Simulation summary

## w-Al0.67Sc0.33N(0001) capacitor (W(110) electrodes, shorted, V = 0), 10 cation planes thick, ordered alloy with zigzag chains of the rarer cation, bcc W strained to fit the film, abrupt single-domain model, at the interface that the polarization points away from
r2SCAN+rVV10 results
remark: not checked against measurements
areal density of contacts between scandium in the film and tungsten in the electrode: 15.7 per nm²
minimum d(Sc–W) across the interface (film Sc, electrode W): 2.70 Å
mean interfacial bond length between film Sc and electrode W: 3.31 Å